First-principles data

GGA-PBEsol gives CsTmS2 in P63/mmc a PBEsol Eg of the non-f bands at the Hubbard-I valence of 2.0 eV. GGA-PBEsol gives B2 YbAg a PBEsol Eg of the non-f bands at the Hubbard-I valence of 0.0 eV. GGA-PBEsol predicts that Ruddlesden–Popper Nd2Ti2O5S2 has a PBEsol Eg of the non-f bands at the Hubbard-I valence of 0.8 eV.